Computed values

Compound; System; Functional; Remark; Activation barrier from the separately adsorbed reactants [eV]
reaction Rh(cod)(Cp)* + H* → Rh(cod)* + CpH* on Rh(111); cod: 1,5-cyclooctadiene; r²SCAN+rVV10//rev-vdW-DF2; "the same calculation in rev-vdW-DF2 missed its lab check; the path may rise further; only an estimate, as no saddle converged; the slab's lower magnetic state isn't used"; 1.06
reaction MoO2Cl2* + SiCl3* → MoO2Cl* + SiCl4* on Si-terminated hexagonal MoSi2(10-11); -; RPBE//rev-vdW-DF2; "the surface itself rearranges; close to its periodic image, so may depend on the cell's size; only an estimate, as no saddle converged; further bonds break past the saddle"; 1.13
elementary step CHCHC(CC)CHCHCC* + O* → CCHC(CC)CHCHCC* + OH* on Ru(0001); -; optB88-vdW//rev-vdW-DF2; the same calculation in rev-vdW-DF2 missed its lab check; 1.39
the reaction CH3CCH* + O* → CH2CCH* + OH* on Mo(110); -; r²SCAN+rVV10//rev-vdW-DF2; the same calculation in rev-vdW-DF2 missed its lab check; 1.81
the reaction TiBr4* + SiCl3* → TiBr3* + SiBrCl3* on Si-terminated C54-TiSi2(111); -; RPBE//rev-vdW-DF2; "close to its periodic image, so may depend on the cell's size; further bonds break past the saddle"; 1.78
conversion of adsorbed Al(CH3)3 and adsorbed ScCl3 into adsorbed Al(CH3)3Cl and adsorbed ScCl2 on Al/Sc-terminated Al3Sc(111); -; r²SCAN+rVV10//rev-vdW-DF2; "the same calculation in rev-vdW-DF2 missed its lab check; only an estimate, as no saddle converged; the top lies below the separated reactants or products"; 1.06
reaction Ni(tmeda)Cl2* + H* → Ni(tmeda)Cl* + HCl* on Si-terminated NiSi2(111); tmeda: tetramethylethylenediamine; rev-vdW-DF2; "this method missed its lab check; a lower path, on which other bonds change too, may exist; only an estimate, as no saddle converged; further bonds break past the saddle"; 0.71
elementary step Co(CO)3(NO)* + O* → Co(CO)2(NO)* + CO2* on Co(0001); -; r²SCAN+rVV10//rev-vdW-DF2; "the same calculation in rev-vdW-DF2 missed its lab check; a ligand is bound by another atom than usual; its magnetic state may differ from rev-vdW-DF2's; only an estimate, as no saddle converged"; 1.54
the reaction AlH(CH3)2* + CuI* → AlH(CH3)2I* + Cu* on Al-terminated θ-CuAl2(001); -; RPBE//rev-vdW-DF2; the surface itself rearranges; 0.79
conversion of MoO2(NH2)Br2* and H* to MoO2(NH2)Br* and HBr* on the mixed Mo–N termination of β-Mo2N(001); -; RPBE//rev-vdW-DF2; "a much lower path may exist; only an estimate, as no saddle converged"; 1.78
the reaction AlH(CH3)2Cl* + RhCl2* → Al(CH3)2Cl* + RhHCl2* on Al/Rh-terminated RhAl(110); -; rev-vdW-DF2; "this method missed its lab check; a bond is so stretched that an adsorbate may be little more than its pieces; close to its periodic image, so may depend on the cell's size; only an estimate, as no saddle converged; further bonds break past the saddle"; 0.74
reaction Co(acac)3* + H* → Co(acac)2* + Hacac* on Co/Si-terminated CoSi(100); Hacac: acetylacetone (enol), acac: acetylacetonate; optB88-vdW//rev-vdW-DF2; "the same calculation in rev-vdW-DF2 missed its lab check; the saddle is only one stage's, and another may be higher; DFT didn't follow the whole path"; 1.02
the reaction Ir(C2H4)2(acac)* + O* → Ir(C2H4)2* + CH3C(O)2CHC(CH3)O* on Ir(211); acac: acetylacetonate; optB88-vdW//rev-vdW-DF2; "the same calculation in rev-vdW-DF2 missed its lab check; only an estimate, as no saddle converged"; 2.26
reaction Cu(P(CH3)3)(acac)* + H* → Cu(P(CH3)3)* + Hacac* on Cu(111); Hacac: acetylacetone (enol), acac: acetylacetonate; rev-vdW-DF2; "this method missed its lab check; the path may rise further; only an estimate, as no saddle converged"; 0.90
conversion of adsorbed Al(CH3)2Cl2 and adsorbed NiCl into adsorbed Al(CH3)Cl2 and adsorbed Ni(CH3)Cl on Al/Ni-terminated NiAl(110); -; optB88-vdW//rev-vdW-DF2; "the same calculation in rev-vdW-DF2 missed its lab check; only an estimate, as no saddle converged"; 0.91
the reaction TiCpCl3* + Al(CH3)3* → Al(CH3)3Cl* + TiCpCl2* on Al-terminated Al3Ti(110); -; RPBE//rev-vdW-DF2; only an estimate, as no saddle converged; 1.01